Crystal  Space group  System  Theory  Remark  E_surf [J m⁻²]
YPt5  P6/mmm  (11-20) surface  r2SCAN  -  1.6
La2ZnO4  Cmce  (001) surface  r2SCAN  -  1.0
Ga2Te5  I4/m  (100) surface  r2SCAN  -  0.2
Nb5C2  C2/c  (11-1) surface  r2SCAN  -  2.6
AlB2-type lutetium diboride(11-21) surface  -  -  r2SCAN  -  2.5
double perovskite Ba2MgTeO6(100) surface  -  -  r2SCAN+rVV10  may be polar  1.5
Sb3Te2Se2(20-1) surface  C2/m  -  r2SCAN+rVV10  -  0.2
Na2HgSiTe4  I-42m  (310) surface  r2SCAN+rVV10  -  0.4
monoclinic double perovskite Sr2CaMoO6(001) surface  -  -  r2SCAN  -  1.0
MnBe2Si(20-25) surface  R3m  -  PBEsol  -  1.8
Sm2GeO2(BO3)2(100) surface  C2/c  -  r2SCAN  -  0.6
Hf2NiAl3  R-3m  (11-23) surface, no spin  r2SCAN  -  2.0
Be15NiO16(111) surface  P1  -  r2SCAN  -  1.4
Ba12CaAu7(11-20) surface  R-3  -  r2SCAN  perhaps lowered by a distortion  0.4
Sr3CdO(112) surface  P4/mmm  -  r2SCAN+rVV10  -  0.7
Hf6Pd7Al16  Fm-3m  (111) surface  r2SCAN+rVV10  -  1.9